DFT results

When In2Se (phase not stated) is measured, the density is 6.17 g/cm³. DFT-PBEsol predicts that the indium selenide In2Se (C2/m) has a cell parameter a of 11.88 Å, a cell parameter along the b axis of 4.348 Å, a unit cell dimension c of 7.958 Å, a calculated density of 6.518 g/cc, an average nearest-neighbor distance of 2.812 Å and a β angle of the conventional unit cell of 130.1 degrees.
DFT-HSE06 gives Rb2TeO2F4 (I4/m) a cell parameter a of 6.033 Å, a unit cell dimension c of 10.03 Å, a calculated density of 3.699 g/cc, an average nearest-neighbor distance of 2.125 Å and a shortest interatomic distance d_min of 1.800 Å.
DFT-r2SCAN gives an indium atom occupying a germanium lattice site in Zn2GeO4 (I4_1/amd) (1 out of 4) a cell parameter a of 5.953 Å, a unit cell dimension c of 8.490 Å, a ⟨d_NN⟩ (dopant site, 4-fold coordination) of 2.045 Å and a change in cell volume per atom of 3.519 %.
DFT-r2SCAN predicts that the cadmium indium selenide CdIn2Se4 (Fmm2) has a cell parameter a of 8.250 Å, a cell parameter along the b axis of 8.251 Å and a unit cell dimension c of 24.05 Å.
DFT-r2SCAN gives a ruthenium atom occupying a copper lattice site in Cu-Sn compound Cu3Sn (P6_3/mmc) (1 out of 18) a cell parameter a of 5.516 Å, a unit cell dimension c of 4.284 Å, a ⟨d_NN⟩ (dopant site, 12-fold coordination) of 2.721 Å and a change in cell volume per atom of 0.579 %.
DFT-PBEsol gives an aluminum atom occupying a cobalt lattice site in Co-Pd-Ni compound Co2Pd5Ni4 (P2/m) (1 out of 6) a cell parameter a of 6.599 Å, a cell parameter along the b axis of 2.606 Å, a unit cell dimension c of 8.156 Å, a ⟨d_NN⟩ (dopant site, 11-fold coordination) of 2.484 Å and a change in cell volume per atom of 0.467 %.
DFT-r2SCAN gives a manganese atom occupying a magnesium lattice site (14-fold site) in Mg-Au-Cu compound Mg4Au5Cu (P4/mmm) (12.5% Mn doping) (remark: doubtful: the k-mesh, or the interpolation on it, may be too coarse) a cell parameter a of 3.270 Å and a unit cell dimension c of 15.66 Å.
DFT-r2SCAN predicts that the V-Mo compound V4Mo5 (C2/m) has a cell parameter a of 9.326 Å, a cell parameter along the b axis of 4.306 Å and a unit cell dimension c of 7.974 Å.
DFT-PBEsol gives a silicon atom occupying an antimony lattice site in lanthanum nickel antimonide La5Ni2Sb (Fmmm) (1 out of 4) a cell parameter a of 11.20 Å, a cell parameter along the b axis of 11.21 Å, a unit cell dimension c of 13.42 Å, a ⟨d_NN⟩ (dopant site, 10-fold coordination) of 3.241 Å and a change in cell volume per atom of -1.615 %.
r2SCAN+D3(BJ) gives VSnS3Te (P3m1) a cell parameter a of 3.584 Å and a unit cell dimension c of 12.29 Å.
DFT-r2SCAN gives Y8CN3 (R-3m) a cell parameter a of 7.067 Å and a unit cell dimension c of 17.84 Å.
r2SCAN+rVV10 predicts that Co substituting for Cu in orthorhombic CuGeO3 (Pmma) (1 in 6) (remark: not the ground state) has a cell parameter a of 8.163 Å, a cell parameter along the b axis of 2.948 Å, a unit cell dimension c of 4.830 Å, a ⟨d_NN⟩ (dopant site, 4-fold coordination) of 1.978 Å and a change in cell volume per atom of -0.258 %.